{"formula": "La4CoSn", "sg": "F-43m", "xc": "r2SCAN", "ΔH_f [eV atom⁻¹]": -0.3}
{"formula": "Sc4HfN5", "sg": "Immm, No. 71", "xc": "r2SCAN", "ΔH_f [eV atom⁻¹]": -2.2}
{"formula": "rock-salt LaTe", "xc": "PBEsol", "ΔH_f [eV atom⁻¹]": -1.6, "lab value": "formation enthalpy = -279.2 kJ/mol (298 K, Knudsen effusion mass spectrometry)"}
{"formula": "FeCoB2", "sg": "P21/m", "xc": "r2SCAN", "ΔH_f [eV atom⁻¹]": -0.2}
{"formula": "SrAuGa", "sg": "Imm2, No. 44", "xc": "r2SCAN", "ΔH_f [eV atom⁻¹]": -0.7}
{"formula": "zinc-blende InAs", "sg": "F-43m", "xc": "r²SCAN+rVV10", "ΔH_f [eV atom⁻¹]": -0.4, "lab value": "formation enthalpy = -58.6 kJ/mol, or -0.304 eV/atom (298 K)"}
{"formula": "Bi4Ta2O11", "sg": "P-1", "xc": "r2SCAN", "ΔH_f [eV atom⁻¹]": -2.1}
{"formula": "SrAl2S4", "sg": "Cccm", "xc": "r²SCAN+rVV10", "ΔH_f [eV atom⁻¹]": -1.7}